Computed values

* Tl3SbSe3 [R3m]: r²SCAN electronic permittivity by r2SCAN 10.96
* La1 Rb1 S2 [R-3m, No. 166]: r²SCAN electronic permittivity by r2SCAN 4.37
* B3 C1 Li1 O3 [C2, No. 5]: r²SCAN electronic permittivity by r2SCAN 3.74
* LiBaYSe3 [P21/m]: r²SCAN electronic permittivity by r2SCAN 5.40
* chalcopyrite LiAlTe<sub>2</sub>: r²SCAN electronic permittivity by r2SCAN 5.56
* Cd1 Ge1 La2 O6 [R-3, No. 148]: r²SCAN electronic permittivity by r2SCAN 4.59
* RbAlF4 [P4/mbm]: r²SCAN electronic permittivity by r2SCAN 2.03
* CsAg3Se2 [C2/m]: r²SCAN electronic permittivity by r2SCAN 7.34
* ZnSc<sub>2</sub>S<sub>4</sub> thiospinel: r²SCAN electronic permittivity by r2SCAN 6.80
* Bi2 Li1 O6 Sb1 [R3, No. 146]: r²SCAN electronic permittivity by r2SCAN 5.13
* potassium dawsonite (KAl(CO<sub>3</sub>)(OH)<sub>2</sub>): r²SCAN electronic permittivity by r2SCAN 2.43
* F6 Hg4 O1 [Fd-3m, No. 227]: r²SCAN electronic permittivity by r2SCAN 4.34
* K3 O2 Rb1 [P-4m2, No. 115]: r²SCAN electronic permittivity by r2SCAN 3.02
* Ca2 Cl6 Pb1 [P-62m, No. 189]: r²SCAN electronic permittivity by r2SCAN 3.86
* monoclinic Li<sub>2</sub>ZrO<sub>3</sub>: r²SCAN electronic permittivity by r2SCAN 3.87
* HgBe2O3 [Cmmm]: r²SCAN electronic permittivity by r2SCAN 4.23
* Na3As-type Na<sub>3</sub>P: r²SCAN electronic permittivity by r2SCAN 6.40
* Li1 Lu1 Te2 [P-3m1, No. 164]: r²SCAN electronic permittivity by r2SCAN 7.91
* Al2 Pb1 S4 [I422, No. 97]: r²SCAN electronic permittivity by r2SCAN 6.28
* Mg2ZnN2 [C2/c]: r²SCAN electronic permittivity by r2SCAN 6.11
* Te1 Zn1 [F-43m, No. 216]: r²SCAN electronic permittivity by r2SCAN 7.83; vs measured: electronic permittivity = 7.3 (optical dielectric constant)
* Cu1 Lu1 Sr1 Te3 [Cmcm, No. 63]: r²SCAN electronic permittivity by r2SCAN 8.10
* BaHgO2 [R-3m]: r²SCAN electronic permittivity by r2SCAN 3.42
* Pb2MgTeO6 [Fm-3m]: r²SCAN electronic permittivity by r2SCAN 5.12
* Li3 S4 Sb1 [Pmn2<sub>1</sub>, No. 31]: r²SCAN electronic permittivity by r2SCAN 4.10
* Cs1 Cu1 Te3 Th1 [Cmcm, No. 63]: r²SCAN electronic permittivity by r2SCAN 6.68
* KH<sub>3</sub>C<sub>2</sub>O<sub>6</sub> [R-3, No. 148]: r²SCAN electronic permittivity by r2SCAN 2.27
* Cl3 Pb1 Tl1 [Cmcm, No. 63]: r²SCAN electronic permittivity by r2SCAN 4.25
* Ba2 H6 Pt1 [Cmce, No. 64]: r²SCAN electronic permittivity by r2SCAN 5.70
* SrAgAs [P63/mmc]: r²SCAN electronic permittivity by r2SCAN 14.61
* B1 SrS: r²SCAN electronic permittivity by r2SCAN 4.27; vs measured: electronic permittivity = 4.4 (rock-salt)
* Rb3P7 [P41]: r²SCAN electronic permittivity by r2SCAN 3.96